a free-standing (101) film of 5 cation layers cut from tetragonal (P42/nmc) HfO2, indexed on a 3.6 × 3.6 × 5.2 Å cell, at -1.5% biaxial strain, bare by LDA on r²SCAN+rVV10 geometries (remark: not checked against measurements) → E_surf (mean of both faces, relative to the equally strained crystal) 1.33 J/m2, relative energy (unstrained monoclinic P21/c bulk taken as zero) 477.8 meV per cation, energy of the equally strained parent crystal relative to the unstrained bulk monoclinic (P21/c) phase 117.0 meV per cation, magnitude of the vacuum potential step across the slab 0.00 eV
a free-standing (100) film of 6 cation layers cut from antipolar orthorhombic (Pbca) ZrO2, indexed on a 10.1 × 5.3 × 5.1 Å cell, with 1 HCl taken up on each face per 27 Å² cell by r²SCAN+rVV10 (remark: not checked against measurements) → E_surf (mean of both faces, relative to the crystal and free HCl at 0 K) 0.81 J/m2, formation energy relative to monoclinic P21/c bulk and gas-phase HCl at 0 K 247.0 meV per cation, energy of the parent bulk crystal relative to the bulk monoclinic (P21/c) phase 21.0 meV per cation, average adsorption energy E_ads per HCl molecule, referenced to the clean slab (negative if favourable) -2.182 eV
freestanding (110)-oriented Hf₀.₅Zr₀.₅O₂ thin film 8 cation layers thick, cut from the ferroelectric orthorhombic Pca2_1 phase, polar axis c, Hf and Zr in alternate planes, at +3% biaxial strain, bare by LDA on r²SCAN+rVV10 geometries (remark: not checked against measurements) → E_surf (mean of both faces, relative to the equally strained crystal) 1.63 J/m2, relative energy (unstrained monoclinic P21/c bulk taken as zero) 663.5 meV per cation, energy of the equally strained parent crystal relative to the unstrained bulk monoclinic (P21/c) phase 165.7 meV per cation, magnitude of the vacuum potential step across the slab 0.00 eV